Pa-U-Co compound PaUCo2 (P213) | r2SCAN | formation energy: -0.15 eV per atom
ScNi4Be8 (I4/mmm) | r2SCAN | formation energy: -0.26 eV per atom
zincite (ZnO) | HSE06 | formation energy: -1.54 eV per atom [observed: formation enthalpy -83.17 kcal/mol (powder, 298 K, inactive, BET 0.5 m2/g)]
lutetium nitride (Lu4N3) (Pm-3m) | r2SCAN | formation energy: -1.66 eV per atom
ZnAlSbTe (Pmn21) | r²SCAN+rVV10 | formation energy: -0.38 eV per atom
InCrO3 (R3c) | r²SCAN+U+rVV10 | formation energy: -2.12 eV per atom
K3Re2P4 (Cm) | r²SCAN+rVV10 | formation energy: -0.45 eV per atom
2H-PbI2 | r²SCAN+rVV10 | formation energy: -0.73 eV per atom [observed: formation enthalpy -41.85 kcal/mol (CdI2 type, 298 K)]
barium niobium oxide (BaNb3O7) (I-4m2) | r2SCAN | formation energy: -2.92 eV per atom
GaCl (Cmcm) | r2SCAN | formation energy: -0.75 eV per atom
KNaMg2H3F3 (R-3m) | r²SCAN+rVV10 | formation energy: -1.93 eV per atom
Ni5O3(OH)4 (C2) | r2SCAN | formation energy: -1.07 eV per atom
LaOBr2 (C2/m) | r²SCAN+rVV10 | formation energy: -2.47 eV per atom
GaAsH2Cl2 (Pmmn) | r²SCAN+D4 | formation energy: -0.65 eV per atom
rubidium sodium gold oxide (RbNa2AuO2) (Pnnm) | r2SCAN | formation energy: -1.19 eV per atom
Li3Sc(BO3)2 (P-1) | PBEsol | formation energy: -2.63 eV per atom